Calculated properties

When NH₃ adsorbed on the Si-terminated C54 TiSi₂(111) surface is calculated with r2SCAN+rVV10//rev-vdW-DF2 (remark: the same calculation in rev-vdW-DF2 missed its lab check), the ΔE_ads (negative for stable adsorption) is -0.77 eV.
When a 180° ferroelectric domain wall lying in the (21-30) plane of wurtzite CuI (stepped IDB* (a kink each 2½ cells), propagating through movement of those kinks) is calculated with r2SCAN (remark: not checked against measurements), the domain-wall energy is 29.8 mJ/m², the activation energy per unit area for moving the entire domain wall one step is 45.0 mJ/m² and the polarization change across the domain wall is 52.3 μC cm⁻².
We ran r2SCAN+rVV10 on the removal of one surface atom as SiF4(g) on α-quartz SiO2(0001) with 9.7 geminal silanols per nm², after replacing 3.5 OH per nm² by F (1.44 nm² cell) (remark: not checked against measurements; an upper bound) and found that its ΔE_removal at the most favorable site found, with any ligands drawn from the surface is 8.19 eV.
When gaseous TiCpMe3 (name: (cyclopentadienyl)trimethyltitanium) is calculated with binary-encounter-Bethe (BEB) theory on Hartree-Fock orbitals with an ωB97M-V threshold (remark: not checked against measurements; Hartree-Fock's electronic state may differ from DFT's), the total ionization cross section at an incident electron energy of 70 eV is 23.3 Å², the total ionization cross section at an incident electron energy of 100 eV is 22.6 Å², the total ionization cross section at an incident electron energy of 200 eV is 17.9 Å², the total ionization cross section at an incident electron energy of 500 eV is 10.5 Å² and the total ionization cross section at an incident electron energy of 1000 eV is 6.37 Å².
We ran r2SCAN on Cu (fcc) sigma-7 (321)[-111] symmetric tilt grain boundary with Mg solute (substitutional at a Cu site 2.1 Å from the GB plane, one solute per 0.96 nm²) (remark: this method missed its lab check) and found that its ΔE_seg (bulk Cu substitutional reference, negative = exothermic segregation) is -0.23 eV.
When a Zn atom (bonded to 4 O; 3.75 Å from the defect) at an O vacancy (charge +2; the missing O was bonded to 1 In, 1 Ga and 1 Zn; nearest metals In at 2.4 Å, Zn at 2.5 Å, Ga at 3.0 Å, Ga at 3.4 Å and Zn at 3.8 Å) in low-density a-InGaZnO₄ model with ρ = 4.75 g·cm⁻³ is calculated with LAK on r2SCAN geometries (remark: such values missed their lab check; a learned potential made the glass; includes a lasting rearrangement of the glass), the ⁶⁷Zn NQCC (C_Q) is 20.4 MHz.
We ran scalar-relativistic MP2 on an isolated pair of neutral Sr and Pd atoms (lowest electronic state found, head-on collision, by centre-of-mass energy) (remark: not checked against measurements) and found that its distance of closest approach r0 at E = 3000 eV is 0.4748 angstrom.
When a Si atom (bonded to 1 N at 1.82 Å and 3 Si at 2.35 to 2.43 Å; bonded to the added N; 5.0 Å into the Si from the interface) at N on Si's site with added H (charge 0; 3.5 Å into the Si from the interface) in a stack of SiO₂ film on the Si(001) substrate is calculated with HSE06 ΔSCF (remark: atoms' shifts narrowly missed their lab check; one small model of the interface; the frozen core made Si's shifts 12% too large in test molecules), the EB(Si 2p, with defect) − EB(Si 2p, same atom without defect) is 0.94 eV.
When gaseous SnF(OH)⁻ (doublet, anion of: fluoro(hydroxo)tin) is calculated with ωB97X-D3(BJ), the interatomic distance d(Sn-F) is 2.040 angstrom, the interatomic distance d(Sn-O) is 2.057 angstrom and the F–Sn–O angle is 90 °.
When an isolated Si adatom on O-terminated TiN(111) (a full O monolayer in place of the next N layer) is calculated with r2SCAN+rVV10 (remark: an idealized termination), the distance to the closest O atom at the energetically most favorable site is 1.84 angstrom, the perpendicular height over the clean surface's highest atom, in the most favorable site is 1.23 angstrom, the net atomic charge from Bader analysis at the most stable site is 1.80 e and the magnitude of the adatom's Hirshfeld magnetic moment (spin only) at the lowest-energy site is 0.00 μB.
When GaAs (F-43m) at a substitutional S doping level of 3.4×10²⁰ cm⁻³ (As-site dopant fraction x = 1.56%) (periodically doped with neutral impurities, r2SCAN cell parameters from before doping, excluding SOC) is calculated with r2SCAN (remark: not checked against measurements), the penetration of the Fermi level into the rigid conduction band of the undoped host filled with as many electrons is 0.624 eV and the N(EF) of the undoped host with rigid bands filled to the same electron concentration is 2.4e+21 per eV per cm³.
We ran r2SCAN on r2SCAN+rVV10 geometries on an isolated slab with 3 metal-atom layers built from bulk P21/c ZrO₂ in the (101) orientation (clean surface) (remark: not checked against measurements; it may have no barrier to the lower form; only metastable) and found that its surface energy (mean of both faces) is 1.9 J/m², its relative energy ΔE referenced to monoclinic P21/c bulk is 1656.5 meV per cation and its abs. face-to-face vacuum-level offset is 0.01 eV.
When the appearance of F⁺ from gaseous ClOF under electron impact (co-products: ClO + 2 e⁻) is calculated with ωB97M-V//ωB97X-D3(BJ) (remark: not checked against measurements), the thermochemical threshold at 0 K is 18.96 eV.
We ran PBEsol ΔSCF on r2SCAN+rVV10 geometries on a C atom (in C4H12NSi; bonded to 3 H and N; one of 2 alike) of the adsorbed product of the step N-H* + SiMe2(NMe2)2 → N-SiMe2(NMe2)* + HNMe2 on β-Si₃N₄(0001) slab terminated by 6.0 NH₂ and 6.0 NH per square nanometer of surface (adsorption density 0.67 nm⁻²) (remark: not checked against measurements; the product may have lower forms) and found that its C 1s binding energy shift relative to C bonded to 3 H and one N in gas-phase SiMe2(NMe2)2 is -1.04 eV.
When the aqueous equilibrium [Sn(H2O)5]²⁺ + H2PO4⁻ ⇌ [Sn(H2PO4)(H2O)4]⁺ + H2O (ligand, in any protonation state: phosphate) is calculated with PBE0-D3(BJ)/SMD//B3LYP-D4 with 12 explicit outer waters (remark: the same calculation in ωB97M-V/SMD missed its lab check; the method's mean absolute error on like measurements is 2.2 log units), the decadic logarithm of the complexation constant at 25 °C is 0.4.
We ran r2SCAN with half a core hole on an O atom (neighbours In at 2.06 Å (which has 5 O), In at 2.14 Å (5 O), In at 2.19 Å (6 O); 3.16 Å from the defect) at an O vacancy (charge 0; the missing O was bonded to 3 In and 1 Zn; nearest metals In at 2.0 Å, In at 2.4 Å, Zn at 2.6 Å, In at 2.8 Å and Zn at 3.4 Å) in amorphous In-Zn-O with In:Zn = 1:1 (remark: such values missed their lab check; a learned potential made the glass) and found that its change in oxygen K-edge X-ray absorption onset energy from that of the same atom without the defect is -0.72 eV and its defect-induced shift of the same atom's O K-edge absorption centroid is 0.29 eV.